Simulation summary

Pb₃SnS₄ [Pmm2]
functional: LDA
remark: doubtful: it includes the strain energy of another functional's geometry
ΔE_f: -0.6 eV atom⁻¹

Na2Sr2ZnHgBi2 [P-4m2], 1 + 1 superlattice
functional: WC
ΔE_f: -0.5 eV atom⁻¹

LaAg2AlPb [I4mm], 3 + 3 superlattice
functional: r2SCAN
ΔE_f: -0.4 eV atom⁻¹

AgAu6In [P-6m2]
functional: LDA
remark: doubtful: it includes the strain energy of another functional's geometry
ΔE_f: -0.1 eV atom⁻¹